First-principles data

compound & space group & case & functional & remark & result \\
\hline
Bi3SbS8 & Cm & - & rev-vdW-DF2 & - & volume 23.8 Å³ per atom \\
ordered Mg0.5Hg0.5S & I-42d & As replacing S (As_S), 1/16 substitution & r2SCAN+rVV10 & doubtful & net spin moment of the cell 0.105 μB; largest spin moment on one atom 0.039 μB \\